According to PET-MAD-S 1.6 (machine-learned potential), IrSn2Pb2 [Pnc2] has a formation enthalpy of -0.04 eV/atom.